DFT results

amorphous SiO2 with 4.1 OH per nm², reaction O-H* + AlMe2(OiPr) → O-AlMe2* + iPrOH (AlMe2(OiPr) = isopropoxodimethylaluminium) at a full inhibitor layer of (dimethylamino)trimethylsilane (bound by SiMe3(NMe2) + H* → SiC3H9* + C2H7N; 2.8 per nm²), 1.45 nm² cell by ωB97M-V//r2SCAN+rVV10 (remark: not checked against measurements; one patch of a glass that a learned potential made; the slab has a lower form) → ETS relative to the separated reactants -0.05 eV, activation barrier from the adsorbed state 0.70 eV, ΔEr for forming the adsorbed products from the non-interacting reactants -0.82 eV, overall reaction energy, separated reactants to separated products -0.53 eV
amorphous Si3N4 surface with 4.3 NH2 nm⁻² and 4.3 NH nm⁻², reaction N-H* + HfCp2Cl2 → N-Hf(C5H5)2Cl* + HCl (HfCp2Cl2 = dichlorobis(cyclopentadienyl)hafnium) at a full inhibitor layer of acetic acid (bound by AcOH + NH2* → C2H3O2* + NH3; 4.3 per nm²), slab cell with a surface area of 1.16 nm² by ωB97M-V//r2SCAN+rVV10 (remark: not checked against measurements; a higher saddle may lie on the way; a spectator ligand has slipped on or left its metal; its edge-sharing tetrahedra may be unusually reactive; one patch of a glass that a learned potential made; the slab has a lower form) → ETS relative to the separated reactants 2.81 eV, activation barrier from the adsorbed state 3.89 eV, shift of the transition-state energy by the inhibitor, inhibited less uninhibited surface, each at its best site 2.85 eV
clean W(110), reaction Mo(NMe2)4 → C8H23MoN4* + H* (by C-H scission; Mo(NMe2)4 = tetrakis(dimethylamido)molybdenum), slab cell with a surface area of 1.13 nm² by RPBE//r2SCAN+rVV10 (remark: r2SCAN+rVV10 missed its lab check on barriers; other bonds change too) → ETS relative to the separated reactants -0.19 eV
amorphous Al2O3 with 7.2×10¹⁴ OH/cm², reaction AlMe3 → AlMe2* + Me* (AlMe3 = trimethylaluminium) at a full inhibitor layer of bis(dimethylamino)dimethylsilane (bound by SiMe2(NMe2)2 + H* → SiC4H12N* + C2H7N; 1.8 per nm²), slab cell with a surface area of 1.11 nm² by r2SCAN+rVV10 (remark: not checked against measurements; from a constrained structure, not a true saddle; one patch of a glass that a learned potential made; the slab has a lower form; the true top may be higher) → ETS relative to the separated reactants -0.24 eV, activation barrier from the adsorbed state 1.46 eV, shift of the transition-state energy by the inhibitor, inhibited less uninhibited surface, each at its best site 1.06 eV
bare TiN(100) slab, reaction Mo(PhEt)2 → C16H19Mo* + H* (by C-H scission, on the surface's metal atoms; Mo(PhEt)2 = bis(ethylbenzene)molybdenum) at a full inhibitor layer of trimethoxy(propyl)silane (bound by Si(nPr)(OMe)3 → SiC5H13O2* + CH3O*; 1.7 per nm²), slab cell with a surface area of 1.78 nm² by optB88-vdW//r2SCAN+rVV10 (remark: not checked against measurements; an unconfirmed saddle) → ETS relative to the separated reactants 1.38 eV, activation barrier from the adsorbed state 2.23 eV, shift of the transition-state energy by the inhibitor, inhibited less uninhibited surface, each at its best site 1.49 eV
clean Ru(0001), reaction RuO4 → RuO3* + O* at a full inhibitor layer of butanethiol (bound by BuSH → C4H9S* + ½ H2; 5.7 per nm²), slab cell with a surface area of 1.57 nm² by rev-vdW-DF2//r2SCAN+rVV10 (remark: not checked against measurements; from a constrained structure, not a true saddle; the inhibitors move aside, over an unknown barrier; the top may be a constrained point on the way into the layer) → ETS relative to the separated reactants 0.52 eV, shift of the transition-state energy by the inhibitor, inhibited less uninhibited surface, each at its best site 5.06 eV
amorphous HfO2 with 6.7×10¹⁴ OH/cm², reaction O-H* + HfCp2Me2 → O-Hf(C5H5)2Me* + CH4 (HfCp2Me2 = bis(cyclopentadienyl)dimethylhafnium) at a full inhibitor layer of bis(dimethylamino)dimethylsilane (bound by SiMe2(NMe2)2 + H* → SiC4H12N* + C2H7N; 1.7 per nm²), slab cell with a surface area of 1.19 nm² by HSE06-D3(BJ)//r2SCAN+rVV10 (remark: not checked against measurements; one patch of a glass that a learned potential made) → ETS relative to the separated reactants 1.36 eV, activation barrier from the adsorbed state 2.10 eV, shift of the transition-state energy by the inhibitor, inhibited less uninhibited surface, each at its best site 1.84 eV, ΔEr for forming the adsorbed products from the non-interacting reactants -0.55 eV, overall reaction energy, separated reactants to separated products -0.70 eV